DFT results

Q: What does r2SCAN+rVV10 give for the reaction Zn-O + H2 → Zn-H + H-O of one molecule with one Zn-O bond in non-crystalline InGaZnO4 (at one 2.06 Å bond picked as typical, with the attacked Zn bonded to 5 O, and the leaving O to 2 Zn and 2 In at angles of 84°, 115° and 138° to the bond, with the molecule beside it, before it reacts) (remark: a learned potential made the glass)?
A: The Bader charge of the attacked Zn is 1.30 e, the Bader charge of the leaving O is -1.28 e, the Bader charge of the molecule's attacking H is 0.02 e and the Bader charge of the transferred H is -0.04 e.